Simulation summary

formula & case & method & remark & result \\
\hline
gaseous TaCl(NH2) & name: amidochlorotantalum & ωB97M-V//ωB97X-D3(BJ) & a ground state's spin is unsure; spin-contaminated & weight of Ta-centered 6s orbitals in the vertical-ionization hole orbital 55 %; weight of Ta-centered 5d orbitals in the vertical-ionization hole orbital 41 %; √⟨r²⟩ of the orbital emptied upon vertical ionization 1.7 Å \\
gaseous Ta(OMe) & name: methoxotantalum & ωB97M-V//ωB97X-D3(BJ) & - & weight of Ta-centered 6s orbitals in the vertical-ionization hole orbital 88 %; fraction of the vertically ionized orbital outside the occupied free-atom shells 7 %; √⟨r²⟩ of the orbital emptied upon vertical ionization 1.9 Å \\